Na2Ti2As2O [I4/mmm, tetragonal] by r2SCAN meta-GGA -> rms vibrational amplitude of sodium in the c direction at 298 K 0.123 angstrom, root-mean-square displacement of sodium perpendicular to the c axis at 298 K 0.129 angstrom, rms vibrational amplitude of titanium in the c direction at 298 K 0.093 angstrom, root-mean-square displacement of titanium perpendicular to the c axis at 298 K 0.079 angstrom, rms vibrational amplitude of arsenic in the c direction at 298 K 0.084 angstrom, root-mean-square displacement of arsenic perpendicular to the c axis at 298 K 0.085 angstrom